{"compound": "aqueous reaction Si(NH2)3-N(SiH3)2 + HF + H3PO4 (Si–N cleavage, silicon nitride cluster model)", "system": "associative route in 1 M pre-associated etchant with 3 extra explicit solvent waters", "method": "ωB97M-V/SMD//B3LYP-D4", "remark": "this method missed its lab check; no saddle was found, so a constrained structure stands in for it", "Gibbs energy of the fifth transition state relative to the separated reactants (Si-O forms, 25 °C) [kJ/mol]": -35.5}
{"compound": "Si–N bond cleavage by HF together with H3O⁺ in the silicon nitride cluster model Si(NH2)3-NHSi(OH)3 in aqueous solution", "system": "associative route in 1 M pre-associated etchant with 3 extra explicit solvent waters", "method": "PBE0-D3(BJ)/SMD//B3LYP-D4", "remark": "this method missed its lab check", "Gibbs energy of the fifth transition state relative to the separated reactants (H transfer, 25 °C) [kJ/mol]": -117.6, "Gibbs energy of the fifth intermediate relative to the separated reactants (adduct, 25 °C) [kJ/mol]": -142.8, "Gibbs energy of the sixth intermediate relative to the separated reactants (adduct, 25 °C) [kJ/mol]": -127.8, "Gibbs energy of the seventh transition state relative to the separated reactants (Si-N breaks, 25 °C) [kJ/mol]": -98.8}